Within r2SCAN-D4//ωB97X-D3(BJ), gaseous CI2 (name: diiodomethylene) (remark: not checked against measurements) is found to have a vertical electron affinity EA_v of 1.98 eV, an EA (adiabatic) of 2.36 eV and an E(neutral) − E(anion) at the anion's equilibrium geometry of 2.45 eV.